tetragonal B2 V2 Zr1 (I4/mmm) | HSE06 hybrid DFT | theoretical band gap 0.00 eV
triclinic Al2 Ga2 S1 Te5 (P1) | r²SCAN0 (remark: doubtful) | theoretical band gap 1.64 eV
rhombohedral Bi2 Hf1 O6 Sr1 (R3) | DFT (PBEsol) | theoretical band gap 3.05 eV
LaScPd2Ga2 (P-3m1), (10-10) surface, 7.7 Å film | HSE03+SOC | theoretical band gap 0.00 eV
orthorhombic Ba1 Pd1 S2 (Cmcm), (110) surface plane, 5.7 Å film | HSE06 hybrid DFT | theoretical band gap 1.76 eV
tetragonal Ga2 Se1 Si1 (I-42d) | DFT (PBEsol) | theoretical band gap 0.92 eV
MgMnCu2S4 (I-42m) | HSE06 hybrid DFT | theoretical band gap 0.00 eV
CaHf4Zn5 (P4/mmm), (110) surface, 4.7 Å film | HSE06 hybrid DFT | theoretical band gap 0.00 eV
tetragonal Ca1 Cu4 Ni2 (I4/mmm), (101) surface plane, 3.8 Å film | HISS | theoretical band gap 0.00 eV
LiAgInGaS4 (C2) | r2SCAN meta-GGA | theoretical band gap 2.06 eV
tetragonal Be1 Hg4 S5 (I-4) | HSE06 hybrid DFT | theoretical band gap 1.21 eV
Co1 Ge2, (100)-oriented slab, about 7 Å thick, with Pt for the outermost Co | HISS+SOC | theoretical band gap 0.00 eV
HfRuSi (Pnma) | HSE06 hybrid DFT | theoretical band gap 0.00 eV
tetragonal Cr3 Mo4 (I4/mmm), (100) surface plane, 6.0 Å film | r²SCAN+rVV10 | theoretical band gap 0.00 eV
Ti2Ta (P6/mmm) | HSE06 hybrid DFT | theoretical band gap 0.00 eV
cubic Al1 Co2 Ta1 (Fm-3m), (110) surface plane, 8.3 Å film | HSE06 hybrid DFT | theoretical band gap 0.00 eV